Simulation summary

The reaction Hf(NMe2)4 → Hf(NMe2)3* + NMe2* (Hf(NMe2)4 = tetrakis(dimethylamido)hafnium) at a full inhibitor layer of octylphosphonic acid (bound by OctPO3H2 → PC8H18O3* + ½ H2; 5.4 per nm²), less one molecule per cell, on clean Cu(111) surface (lateral cell area 1.48 nm², under 10 Pa of gas) was studied in transition-state theory on r²SCAN+rVV10 (remark: not checked against measurements; a surface atom is drawn up, over an unknown barrier; from a constrained structure, not a true saddle; its electronic state is in doubt; the inhibitors move aside, over an unknown barrier; the reference layer relaxed to a lower form; with estimated vibrations), where its log10 of the forward prefactor in s⁻¹ at 250 °C, with the adsorbed state as the initial state equals 9.9 and its lg(k/s⁻¹) for the reaction starting from the adsorbed state, 250 °C equals -40.1.
The reaction Mo(CO)6 → Mo(CO)5* + CO* at a full inhibitor layer of 1-hexyne (bound by BuCCH → C6H9* + ½ H2; 5.6 per nm²), less one molecule per cell, on clean (100) surface of TiN (lateral cell area 1.78 nm², under 10 Pa of gas) was studied in transition-state theory on optB88-vdW//r²SCAN+rVV10 (remark: not checked against measurements; from a constrained structure, not a true saddle; the product can fall back, so it assumes a further step that takes 1 s; with estimated vibrations), where its log10(r_net / s⁻¹) per site at 150 °C, competing reactions neglected equals -15.8, its log10(r_net / s⁻¹) per site at 250 °C, competing reactions neglected equals -15.8 and its log10(r_net / s⁻¹) per site at 350 °C, competing reactions neglected equals -15.8.
The reaction TiBr4 → TiBr4* (between the inhibitors) at a full inhibitor layer of butanethiol (bound by BuSH → C4H9S* + ½ H2; 5.7 per nm²), less one molecule per cell, on bare Ru(0001) (1.57 nm² cell) was studied in rev-vdW-DF2//r²SCAN+rVV10 (remark: not checked against measurements; the inhibitors move aside, over an unknown barrier), where its ΔE_rxn (separated reactants → adsorbed products) equals -1.38 eV.
The reaction Hf(NMe2)4 → C8H23HfN4* + H* (by C-H scission; Hf(NMe2)4 = tetrakis(dimethylamido)hafnium) at a full inhibitor layer of 1-octanethiol (bound by OctSH → C8H17S* + ½ H2; 6.1 per nm²) on clean W(110) surface (in-plane cell area 1.48 nm²) was studied in optB88-vdW//r²SCAN+rVV10 (remark: not checked against measurements; from a constrained structure, not a true saddle), where its transition-state energy referenced to the reactants at infinite separation equals 11.93 eV, its activation barrier from the adsorbed state equals 12.62 eV and its transition-state destabilization by the inhibitor (positive if raised), inhibited minus uninhibited surface at their respective best sites equals 14.85 eV.